Computed values

compound, system, theory, result
SiHF2* on Si-terminated TaSi2(10-12), -, rev-vdW-DF2, minimum adsorbate–surface Si–Ta distance 2.60 Å; nearest-neighbour distance from adsorbate Si to surface Si 2.79 Å; minimum adsorbate–surface H–Ta distance 1.93 Å; length of the longest F-Si bond within the adsorbed species 1.63 Å; intra-adsorbate Si–H bond length 1.65 Å
trisilylamine adsorbed on bare Ta(110), "coverage 0.81 per nm², reacted: split into Si3NH3 (on Ta) and 6 × H (on Ta), 6 Si-H bonds opened", r²SCAN+rVV10, shortest Si-Ta bond length between adsorbate and surface 2.52 Å; shortest N-Ta bond length between adsorbate and surface 2.23 Å; shortest H-Ta bond length between adsorbate and surface 1.96 Å